Computed values

r²SCAN (VASP, on a learned potential's structure) gives S hopping along O-Si⁴⁺-O in amorphous SiO2, model C (around 144: Si-O-Si 165° and 142°) at -3.0% strain a form. energy w.r.t. the atom in c-Si of 2.70 eV and a total-energy change for the migration step of -0.955 eV.
the mean of r²SCAN and BEEF-vdW predicts that an O adlayer on a monolayer Co film on Os(0001) under an imposed strain of -3% (remark: may be unconverged) has a ΔΦ at 1/4 ML of 0.58 eV.
PET-MAD (a learned potential) predicts that a (10-12) grain boundary in Ru with O at interstitial site 3 and a vacancy at the compressed site has a segregation energy normalized by the number of defects of -1.65 eV, a grain boundary energy of -0.237 J m-2 and an excess free volume of 0.561 Å.
r²SCAN (VASP) gives O-covered Ni(111) an oxygen adsorption energy (θ = 1/4 ML) of -2.42 eV, an energy of adsorption of additional oxygen from 1/4 up to 1/2 monolayer coverage of -1.62 eV, an adsorption energy of oxygen on increasing the coverage from 1/2 to 1 ML of 0.0875 eV, a ΔΦ at 1/4 ML of 0.93 eV and a ν⊥(O) at 1/4 ML of 524 cm-1.
r²SCAN (our DFT code, relaxing) gives a Σ5(310) GB in Cu a grain boundary energy of 0.961 J m-2, an excess free volume of 0.295 Å and a specific resistance AR of 0.1548 fΩ m².
ωB97M-V (PySCF, def2-TZVPD) gives the insertion of SiH(NH2) into H3Si-PH2 a prereactive complex binding energy of 14.30 kJ/mol, a ΔE‡_ins of 53.39 kJ/mol and a reaction energy ΔE of -142.02 kJ/mol.
ωB97M-V (PySCF, def2-TZVPD) gives the oxidative addition of the H3Si–PH2 bond to SiH(SiH3) a prereactive complex binding energy of 110.51 kJ/mol, a ΔE‡_ins of -23.29 kJ/mol and a reaction energy ΔE of -225.31 kJ/mol.
PET-MAD (a learned potential) predicts that the germanium hop along the Si¹⁺–O–Si⁴⁺ bridge in model D of the interface between silicon (110) and SiO2 (crossing path 11, Si–O–Si bond angle of 130°) has a form. energy w.r.t. the atom in c-Si of 3.32 eV and a hopping barrier of 0.961 eV.
LDA (SIESTA, unrelaxed, basis: double-ζ polarised) predicts that the Σ11(113) Cu GB in a 4-fold simulation cell with solute C inserted into interstitial void 1 has a specific resistance AR of 0.3345 fΩ m².
kinetic Monte Carlo on PET-MAD (a learned potential) predicts that oxygen on a monolayer of Rh on Ir(111), after 30 L of O2 at 200 K has a coverage of adsorbed oxygen of 0.88 ML.
kinetic Monte Carlo on BEEF-vdW (VASP) gives chemisorbed oxygen on Re(0001) dosed at 350 K with 1000 L of O2 a coverage of adsorbed oxygen of 0.77 ML.
HSE06 + SOC predicts that Sn_Si at the a-Ti0.50Si0.50/Si contact (sample 15, plane 2, site 4, neighbours: 1 Ti, 4 Si) has a segregation energy E_seg from the bulk of -0.168 eV and a change in electron barrier height (ΔΦB,n) of -0.062 eV.
HSE06 (CP2K, on a learned potential's structure) gives the O–Si(IV)–O migration pathway of carbon at the interface between Si(001) and SiO2 for charge state -1 (structure A, around site 31, Si–O–Si bridges of 161° and 148°) a total-energy change for the migration step of -0.958 eV and a hopping barrier of 0.315 eV.
PET-MAD (a learned potential) gives P diffusing along the O-Si(IV)-O linkage in vitreous SiO2 (model A, around site 140, Si-O-Si bridging angles 174° and 145°) a form. energy w.r.t. the atom in c-Si of 3.70 eV and a total-energy change for the migration step of -0.254 eV.
r²SCAN gives B_Si at the a-Ti0.33Si0.67/Si contact (sample 3, plane 1, site 2, neighbours: 1 Ti, 4 Si) a dopant-induced volume change of -18.5 Å³, a post-dopant-removal residual energy of 0.0011 eV and a magnitude of the irreversible volume change left after dopant removal of 0.078 Å³.
r²SCAN predicts that wide sample 1 of the Si/amorphous Ti0.50Si0.50 junction with Si replaced by Se at site 1 of the film (coordination shell of 4 Ti and 3 Si) has a dopant-induced volume change of 8.16 Å³, a post-dopant-removal residual energy of -4e-05 eV and a magnitude of the irreversible volume change left after dopant removal of 0.072 Å³.
a tunnelling model on r²SCAN (VASP, relaxed) gives C in a void of the film (site 1, with 3 Ti and 1 Ge as neighbours) at a contact of amorphous Ti0.50Ge0.50 on Ge, sample 2 a log₁₀ of the contact resistance-area product in Ω·cm² of -9.28.
kinetic Monte Carlo on PET-MAD (a learned potential) predicts that O* on Pd_ML/Ru(0001) after O2 exposure (300 L, T = 600 K) has a coverage of adsorbed oxygen of 0.34 ML.
r²SCAN (VASP, relaxed) predicts that a-Ti0.33(Si,Ge)0.67/Si0.5Ge0.5 contact sample 4 with As incorporated on Ge site 4 (layer 1, neighbouring atoms: 2 Ti, 1 Ge, 2 Si) has a segregation energy E_seg from the bulk of -0.956 eV, a change in electron barrier height (ΔΦB,n) of -0.154 eV and a dopant-induced volume change of -0.0519 Å³.
kinetic Monte Carlo on PET-MAD (a learned potential) predicts that chemisorbed oxygen on Ru(0001) dosed at 600 K with 300 L of O2 has a coverage of adsorbed oxygen of 0.85 ML.
PET-MAD (a learned potential) gives a Σ5(210) grain boundary in Ir with P in hole 1 and H in hole 2, in a 2-fold cell a segregation energy normalized by the number of defects of -1.18 eV, a grain boundary energy of 0.242 J m-2 and an excess free volume of 0.808 Å.
PET-MAD (a learned potential) predicts that Rn hopping along O-Si⁴⁺-O in large amorphous SiO2, model A (around 60: Si-O-Si 125° and 125°) has a form. energy w.r.t. the atom in c-Si of -7.05 eV and a total-energy change for the migration step of 0.136 eV.
HSE06 (VASP, on relaxed structures, arrangements: 3) gives Si hopping along C(for Si³⁺)-O-Si⁴⁺ at a Si(001)/SiO2 interface, model A (across 5: Si-O-Si 134°) a form. energy w.r.t. the atom in c-Si of 1.71 eV and a total-energy change for the migration step of 1.27 eV.
HSE06 + SOC gives Al substituting for Si in plane 2 (site 3, 4 Si neighbors) at the a-Ti0.50Si0.50/Si interface, wide sample 6 a segregation energy E_seg from the bulk of -1.21 eV and a change in electron barrier height (ΔΦB,n) of 0.191 eV.